Simulation summary

At the PBE level, Zn<sub>2</sub>EuCSe (space group P3m1, No. 156) shows a volume per atom of 18.3 Å^3/atom.
At the vdW-DF-cx level, NbZrCN (space group P4/mmm, No. 123) (uniaxial [001] strain of -1.5%, laterally clamped) shows a min. optical phonon freq. at Γ (imag. as negative) of 209.3 cm^-1.